Computed values

Crystal	Space group	Case	Functional	Remark	Average volume per atom [A^3/atom]
NaYSeTe	I212121	-0.8% biaxial strain in the (001) plane	DFT (PBEsol)	doubtful: it relaxed to a cell whose proportions differ from the given one's by over 8%	31.3
MgRhZn	Amm2	+2% biaxial strain in the (100) plane	r2SCAN meta-GGA	-	15.0